formula & space group & method & calculated bandgap energy [eV] \\
\hline
cubic HfPdMnGa & F4̄3m & optB88-vdW & 0.0 \\